Simulation summary

* tantalum titanium platinum selenide (Ta₂TiPt₂Se₁₀) (space group P1, triclinic), neutral interstitial Se, 30-atom cell, from the pure elements: HSE06+D3(BJ) (remark: doubtful: it includes the strain energy of another functional's geometry) defect formation energy 1.36 eV
* calcium palladium copper phosphide (Ca₂PdCuP₂) (space group P6̄m2, hexagonal): DFT-LDA (remark: doubtful) density of states within about 0.4 eV of the Fermi level 0.284 states/eV per atom
* Be₂Ge₂PAs₃ (space group C2, monoclinic): DFT-LDA (remark: doubtful) mean electronic relative permittivity 12.28, long-wavelength refractive index (mean over directions) 3.504
* Ta-Sn compound TaSn (space group P2₁3, cubic), (001) surface plane, 13.5 Å film: optB88-vdW work function 4.40 eV